Simulation summary

monoclinic ordered GeSe$_{0.8}$S$_{0.2}$ (C2/m) was studied in r²SCAN, where its elastic constant (C46) equals -18.7 GPa. tetragonal F5 Hf1 Na1 O1 Rb2 (I4mm) was studied in r²SCAN shifted to the HSE06 gap, where its refractive index at long wavelengths equals 1.52, its electronic permittivity equals 2.32, its refractive index at 589 nm equals 1.54, its birefringence at long wavelengths equals 0.072, its birefringence at 589 nm equals 0.077 and its Abbe number equals 72. monoclinic Cl6 K3 Ru1 (P2$_{1}$/c) was studied in r²SCAN+rVV10, where its calculated band gap equals 0.6 eV. triclinic C$_{9}$H$_{17}$B$_{9}$FeO$_{2}$ (P$\bar{1}$) was studied in r²SCAN+rVV10, where its mean electron effective mass equals 13.00 electron masses. Within r²SCAN, MgPdAg (P63/mmc) is found to have a permittivity at 633 nm (ε1) of -10 and a permittivity at 633 nm (ε2) of 3.4. orthorhombic Ru1 Ta14 Ti1 (Cmmm) was studied in r²SCAN, where its sizes of spin moments (with spin-orbit coupling, Ti) equals 0.53 μB and its net spin moment (with spin-orbit coupling) equals 1.11 μB per formula unit. Within r²SCAN, tetragonal La2 Mg1 Ni3 Sb4 (P$\bar{4}$m2) is found to have a field gradient Vzz (La) of 2.69 ×10²¹ V/m², a field gradient's asymmetry (La) of 0.37, a quadrupole coupling size (La) of 13.4 MHz, a highest NQR line (La) of 2.83 MHz, a field gradient Vzz (Mg) of -0.36 ×10²¹ V/m² and a field gradient's asymmetry (Mg) of 0.00. monoclinic C$_{16}$H$_{16}$N$_{2}$O$_{5}$S (P2$_{1}$) was studied in r²SCAN+rVV10, where its mean Bader charge (C) equals 0.19 e, its mean Bader charge (H) equals 0.12 e, its mean Bader charge (O) equals -1.27 e, its mean Bader charge (N) equals -0.81 e and its mean Bader charge (S) equals 2.97 e.